the decomposition of surface-bound CH3CH2I to surface-bound CH2CH2I and H on Mo(110) with 3.6 coadsorbed PF3 per nm² (1.12 nm² of surface per periodic cell) was studied in harmonic transition-state theory on RPBE//rev-vdW-DF2 (remark: the saddle is mainly another motion than the bond's breaking; further bonds break past the saddle), where its base-10 logarithm of the forward reaction rate constant in s⁻¹ at 200 °C equals 7.7, its base-10 logarithm of the forward reaction rate constant in s⁻¹ at 300 °C equals 8.5, its base-10 logarithm of the forward reaction rate constant in s⁻¹ at 400 °C equals 9.0 and its log10 of the site-normalized backward rate constant in s⁻¹ at unit coverages, 300 °C equals 8.7.
Within optB88-vdW on rev-vdW-DF2 geometries, an ordered monolayer of the phosphonic acid C12H11O3P (R-PO(OH)2 → RPO3H* + H*, R = biphenyl-4-yl, H* on a surface anion) on pristine (-111) facet of monoclinic-phase ZrO2 (grafting density 4.51 molecules/nm², 2 per simulation cell) (remark: not checked against measurements; a proton has passed between the heads, so the equation gives their average form) is found to have a reaction energy per molecule relative to the uncoated surface and gas-phase molecules (negative = favorable) of -3.46 eV.
An O atom (bonded to 2 Ga and 2 Zn; 2.71 Å from the defect) at interstitial H (charge -1; as H on metal; nearest metals Zn at 1.7 Å, Ga at 2.0 Å, Zn at 2.0 Å, Ga at 3.1 Å and Zn at 3.2 Å) in amorphous In-Ga-Zn-O (In:Ga:Zn = 2:1:2) was studied in HSE06 on r2SCAN geometries (remark: such values missed their lab check; a learned potential made the glass; usually not the lowest form at this charge), where its NQCC C_Q for ¹⁷O equals 2.60 MHz.
Within r2SCAN, B_Si at the C core of the 30° Shockley partial dislocation in silicon carbide (SiC) (space group No. 216) (Burgers vector 1/6⟨112⟩, line along ⟨110⟩, glide plane (111), core structure: glide set, with its core atoms paired along the line, one defect per 12.3 Å of line) (remark: this method missed its lab check in Si) is found to have a defect–dislocation interaction energy, attraction counted as positive, Fermi energy 0.49 eV above the valence band edge of 0.37 eV and a defect–dislocation interaction energy, attraction counted as positive, Fermi energy 1.72 eV above the valence band edge of 0.36 eV.
Cr_Cd in ordered Mg0.75Cd0.25Te (space group No. 215) (alloy with ordered site occupancies) was studied in HSE06, where its d_min(Cr–Te), q = 0 equals 2.75 Å, its Cr dopant offset from the lattice site at q = 0 equals 0.02 Å, its d_min(Cr–Te), q = -1 equals 2.79 Å and its Cr dopant offset from the lattice site at q = -1 equals 0.03 Å.
the reaction Al(N(CH3)2)2(dmap)* → Al(N(CH3)2)(dmap)* + N(CH3)2* on Al-terminated NiAl(100) (dmap: 1-dimethylamino-2-propoxide) was studied in harmonic transition-state theory on rev-vdW-DF2 (remark: this method missed its lab check on barriers), where its base-10 logarithm of the forward reaction rate constant in s⁻¹ at 200 °C equals 5.9, its base-10 logarithm of the forward reaction rate constant in s⁻¹ at 300 °C equals 7.0, its base-10 logarithm of the forward reaction rate constant in s⁻¹ at 400 °C equals 7.8, its log10 of the site-normalized backward rate constant in s⁻¹ at unit coverages, 300 °C equals 3.1 and its log10 of the reactive sticking coefficient at 300 °C equals 0.0.
a single Bi adatom at an A step (with a square microfacet) of Cu(111) was studied in transition-state theory on PBEsol with r2SCAN+rVV10's prefactor (remark: the same calculation in r2SCAN+rVV10 missed its lab check on barriers; the prefactor is assumed, and may be tenfold off), where its Γ_ex per path for step descent at 25 °C equals 1.1e+08 s⁻¹, its Γ_ex per path for step descent at 100 °C equals 6.9e+08 s⁻¹, its Γ_ex per path for step descent at 250 °C equals 5.7e+09 s⁻¹ and its Γ_ex per path for step descent at 400 °C equals 1.8e+10 s⁻¹.
Within r2SCAN+rVV10, wurtzite GaN co-doped with Be (16.7% of cation sites) and Si (16.7% of cation sites) (zero stress, single Ga32Be8Si8N48 SQS, homogeneous polarization switching via the nonpolar h-BN-like phase) (remark: not checked against measurements) is found to have a ferroelectric switching energy barrier of 489.7 meV per formula unit, an energy offset of the reversed-polarization state from the starting state, without dopant migration of 0.9 meV per formula unit and a spontaneous polarization P_s (half the switched charge along c) of 142.4 μC/cm².
Cl interstitial in 2:2:1 (In:Ga:Zn) amorphous In-Ga-Zn oxide (site-averaged) was studied in DD-PBE0 (remark: a learned potential made the glass; not checked against measurements; a lower hop is often missed; one hop doesn't show how mobile it is), where its lowest single-hop migration barrier of Cl, charge -1 equals 1.42 eV.
Within HSE06 on r2SCAN geometries, an O atom (bonded to 2 In and 2 Zn; 2.57 Å from the defect) at an O vacancy holding two H (charge +2; as one H on metal and a hydroxyl; the missing O was bonded to 4 In; nearest metals In at 2.1 Å, In at 2.3 Å, In at 2.3 Å, In at 2.7 Å and Zn at 3.7 Å) in amorphous In-Zn oxide (In:Zn = 2:1) (remark: such values missed their lab check; a learned potential made the glass) is found to have a NQCC C_Q for ¹⁷O of 3.70 MHz.
Within r2SCAN, the V_Ga-Ca_Ga associate in alpha-gallium nitride (spin magnetic moments of 1 and 0 μB in charge states +1 and 0, respectively) (remark: the same atoms are lower as another defect; such values missed their lab check) is found to have a full width at half maximum of the emission band at 0 K for electron capture at charge +1 of 0.38 eV.
Within r2SCAN ΔSCF on r2SCAN+rVV10 geometries, a C atom (in C4H10AlO; bonded to H, O and 2 C) of the adsorbed product of the step O-H* + AlMe2(OiPr) → O-AlMe(OiPr)* + CH4 on hydroxylated β-Ga2O3(010), with 5.8 terminal OH and 5.8 bridging OH per nm² (coverage 0.73 per nm²) (remark: not checked against measurements; the product may have lower forms) is found to have a ΔBE(C 1s) vs. C bonded to H, O and 2 C in AlMe2(OiPr)(g) of -0.51 eV, an initial-state part of the C 1s shift (relative to C bonded to H, O and 2 C in gaseous AlMe2(OiPr)) of 0.60 eV and a final-state part of the C 1s core-level shift relative to C bonded to H, O and 2 C in gas-phase AlMe2(OiPr) of -1.11 eV.
Within r2SCAN, an O atom (bonded to 3 Ga; 1.72 Å from the defect) at an O vacancy (charge +2; the missing O was bonded to 3 Ga; nearest metals Ga at 1.9 Å, Ga at 1.9 Å, Ga at 2.0 Å, Ga at 3.5 Å and Ga at 3.6 Å) in amorphous InGaO_x (In/Ga = 1/5) (remark: such values missed their lab check; a learned potential made the glass) is found to have a NQCC C_Q for ¹⁷O of 4.85 MHz and an asymmetry parameter of the nuclear quadrupole interaction of 0.34.
Within collision-limit rate theory on PW6B95-D3(BJ)//ωB97X-D3(BJ), the gas-phase ligand exchange Ni(CH2CHCH2)Cp + In(CH3)3 → Ni(CH3)Cp + In(CH2CHCH2)(CH3)2 (remark: not checked against measurements; no saddle was found, and the real rate may be far lower; one step's saddle wasn't found in DFT; needs a change of spin, so may be far slower; another path, which needs no crossing of spins, may set the rate) is found to have a decadic logarithm of an upper limit on the high-pressure rate constant k_∞ (cm³ molecule⁻¹ s⁻¹) on the triplet potential energy surface at 100 °C of -21.9, a decadic logarithm of an upper limit on the high-pressure rate constant k_∞ (cm³ molecule⁻¹ s⁻¹) on the triplet potential energy surface at 200 °C of -18.9, a decadic logarithm of an upper limit on the high-pressure rate constant k_∞ (cm³ molecule⁻¹ s⁻¹) on the triplet potential energy surface at 300 °C of -16.9 and a decadic logarithm of an upper limit on the high-pressure rate constant k_∞ (cm³ molecule⁻¹ s⁻¹) on the triplet potential energy surface at 400 °C of -15.5.
SiCl4 adsorbed on Si-terminated CoSi2(111) with 3.4 Cp groups per nm² adsorbed beforehand (1.49 nm² of surface per periodic cell) was studied in r2SCAN+rVV10//rev-vdW-DF2 (remark: the same calculation in rev-vdW-DF2 missed its lab check on clean surfaces; the search may have missed a lower arrangement of the layer; the clean surface's cell may differ in width), where its change in adsorbate binding energy from the clean surface (positive = weakened, negative = strengthened) equals -0.04 eV.
Be on C's site next to Sn on C's site in C (space group Fd-3m) (charge -1, spin 1/2, about C3v symmetry, nucleus: Sn with 6 C at 1.93 to 2.46 Å and 1 Be at 1.96 Å, part of the defect, 1.96 Å from the atom with the most spin) was studied in HSE06 (remark: the isotropic part lacks core polarization), where its Fermi contact term of the ¹¹⁹Sn hyperfine interaction equals -6629 MHz and its axial component b of the tin-119 hyperfine tensor (A∥ = A_iso + 2b) equals -376 MHz.